Calculated properties

[PBEsol ΔSCF on HSE06 geometries] Si4O5N2 on (001) silicon, O atom (bonded to 3 Si at 1.75 to 1.92 Å; 4.7 Å from the defect's centre; 0.7 Å into the amorphous Si4O5N2 from the interface) at an N vacancy (charge +1; 1.6 Å into the amorphous Si4O5N2 from the interface) in a stack (remark: atoms' shifts narrowly missed their lab check; one small model of the interface): core-level O 1s binding-energy shift (relative to the same atom without the defect) = 1.84 eV, initial-state part of the O 1s shift (relative to the same atom without the defect) = 2.30 eV, final-state (screening) part of the O 1s shift (relative to the same atom without the defect) = -0.46 eV
[DFT (PBEsol)] anatase TiO2 co-doped with 1 Lu substituting for Ti and 1 interstitial H per 16 formula units, lowest arrangement found, stress-free, space group Pm (remark: not checked against measurements; 4f levels left out): theoretical band gap = 2.19 eV
[r²SCAN on r²SCAN+rVV10 geometries] Pt(111)-(2×2) with 0.25 ML of O in fcc sites, surface Pt atom (bonded to 9 Pt, and to Cl of the adsorbate; 1.2 Å below the adsorbate-free surface's top heavy atom) beside reacted SiMe3Cl (split into C3H9Si (on O) and Cl (on Pt)), coverage 0.94 per nm² (remark: other products may be lower): Bader charge of Pt (ground state) = 0.11 e, Bader charge of Pt (with the core hole, counting its charge) = 0.13 e
[DFT (r2SCAN)] amorphous form of Ga2O3, Ga atom (bonded to 5 O; to 4 O without the defect; 3.79 Å from the defect) at an O vacancy with one H 3.0 Å away (charge -1; as H on metal; the missing O was bonded to 3 Ga; the metals nearest to the vacant site are Ga at 1.5 Å, Ga at 1.8 Å, Ga at 2.3 Å, Ga at 3.2 Å and Ga at 3.5 Å) (remark: such values missed their lab check; a learned potential made the glass; metals trap two of the electrons): quadrupole coupling C_Q of ⁷¹Ga = 16.3 MHz, field-gradient asymmetry η = 0.86
[DD-r²SCAN] monoclinic ZrO2 (space group P2_1/c), defect pair of a Ca-on-Zr substitution and a Nb-on-Zr substitution, in its lowest form at each charge (remark: the pair may not be bound; not checked against measurements): transition level above valence band (-2/-3) = 5.26 eV, pressure coefficient of the transition level's height above the valence band (-2/-3) = 37 meV/GPa, pressure coefficient of the transition level's depth below the conduction band (-2/-3) = -35 meV/GPa
[ωB97X-D3(BJ)] ligand redistribution PtH2F4(g) + AlH3(g) → PtH3F3(g) + AlH2F(g) (remark: a species has a lower, rearranged form): Pt-H distance (new bond in the first product) = 1.55 Å, Pt-H Mayer bond order (new bond in the first product) = 0.85, Hirshfeld charge on the Pt in the first product = 0.66 e
[collision-limit rate theory on PW6B95-D3(BJ)//ωB97X-D3(BJ)] Br + SiH3N(CH3)2 → HBr + SiH2N(CH3)2 (abstraction, gas phase) (remark: no saddle was found, and the real rate may be far lower): log10 of an upper bound on the rate constant in cm³ molecule⁻¹ s⁻¹ (100 °C, high-pressure limit) = -9.5, log10 of an upper bound on the rate constant in cm³ molecule⁻¹ s⁻¹ (200 °C, high-pressure limit) = -9.4, log10 of an upper bound on the rate constant in cm³ molecule⁻¹ s⁻¹ (300 °C, high-pressure limit) = -9.4, log10 of an upper bound on the rate constant in cm³ molecule⁻¹ s⁻¹ (400 °C, high-pressure limit) = -9.4
[binary-encounter-Bethe (BEB) theory on G0W0 levels//ωB97X-D3(BJ)] gaseous Si(NHtBu), name: (tert-butylamido)silicon (remark: not checked against measurements): electron energy at the peak of the ionization cross section = 67 eV
[rev-vdW-DF2] reaction Ru(EtCp)2* → Ru(EtCp)* + (EtCp)* on Ru(10-15) precovered with 5.9 NH per nm², 1.69 nm² cell (remark: this method missed its lab check on clean surfaces' barriers; the barrier may be too high, as the path starts above the reactants' lowest state; the layer rearranges into a higher form than its reference, and a lower one may exist; the search may have missed a lower arrangement of the layer): energy of the transition state relative to the gas-phase reactant = -0.74 eV, energy of the transition state less that on the clean surface, both relative to the gas = 2.28 eV
[DFT (r2SCAN)] interstitial H in amorphous Sn-Zn oxide (Sn:Zn = 2:1), charge +1, as a hydroxyl whose O is bonded to Zn at 1.96 Å, Sn at 2.06 Å, with the next O 1.84 Å from H (remark: a learned potential made the glass; this method's wavenumbers just missed their lab check): harmonic O-H stretch wavenumber = 3310 cm-1, O-H bond length = 0.986 Å, Bader charge of H = 0.63 e
[r²SCAN ΔSCF] W(001)/o-Hf0.5Zr0.5O2/W(001) capacitor with an excess of 6.0 O/nm², O atom (bonded to 2 W at 2.03 to 2.45 Å and 2 Hf at 2.12 to 2.35 Å; 2.4 Å from the defect's centre; 1.7 Å into the orthorhombic Hf0.5Zr0.5O2 from the electrode's outer plane that the polarization points away from) at interstitial H (0.9 Å outside the electrode's outer plane that the polarization points away from) in a stack (remark: atoms' shifts narrowly missed their lab check; one small model of the interface; the stack has a lower, rebuilt form; the oxide's binding energies are probably too high): core-level O 1s binding energy (from the Fermi level, calibrated to one measured line) = 530.02 eV
[DFT (r2SCAN)] gallium zinc oxide (amorphous, 1 Ga per 2 Zn), Zn atom (bonded to 4 O; 3.74 Å from the defect) at an O vacancy holding one H (charge +1; as H on metal; the missing O was bonded to 2 Ga and 1 Zn; nearest metals Zn at 1.9 Å, Ga at 2.0 Å, Ga at 2.4 Å, Zn at 3.2 Å and Ga at 3.3 Å) (remark: such values missed their lab check; a learned potential made the glass): quadrupole coupling C_Q of ⁶⁷Zn = 31.5 MHz, field-gradient asymmetry η = 0.40
[DFT (r2SCAN)] Cl-substituted Σ5 (210)[001] STGB (Al site) of CsCl-type RuAl, 2.51 solute atoms per nm²: shortest Cl-Ru distance = 2.41 Å, shortest Cl-Al distance = 2.61 Å, shortest Cl-Cl distance = 2.98 Å, Bader charge of the Cl solute = -0.64 e, expansion normal to the boundary, relative to the clean one = 0.09 Å
[PBEsol on HSE06 geometries] alpha-Al2O3, defect pair of a La-on-Al substitution and interstitial O, charge -1, spin 1/2, about C1 symmetry, nucleus: La with 10 O at 2.16 to 2.97 Å, part of the defect, 2.44 Å from the atom with the most spin (remark: this charge is never the stable one; the isotropic part lacks core polarization): isotropic ¹³⁹La hyperfine coupling a = -4.07 MHz, axial ¹³⁹La hyperfine coupling b (A∥ = a + 2b) = 4.20 MHz
[optB86b-vdW on r²SCAN geometries] Nb2N (space group P-31m), Pt-on-Nb substitution (remark: not checked against measurements): solution energy (against bulk Pt and bulk Nb) = 2.39 eV
[hybrid DFT (HSE06)] monoclinic HfO2 (space group P21/c), Sr on Hf's site next to interstitial Cu, in its lowest form at each charge (remark: the supercell may bias an open shell's anisotropy; not checked against measurements): transition level above the valence band top at a hydrostatic volume change of -1.5% (+1/0) = 1.136 eV, transition level above the valence band top at a hydrostatic volume change of +1.5% (+1/0) = 1.145 eV, transition level above the valence band top at -2% biaxial strain in the (001) plane (+1/0) = 1.157 eV, transition level above the valence band top at +2% biaxial strain in the (001) plane (+1/0) = 1.182 eV, transition level above the valence band top at -1% strain under uniaxial stress along [100] (+1/0) = 1.137 eV, transition level above the valence band top at +1% strain under uniaxial stress along [100] (+1/0) = 1.134 eV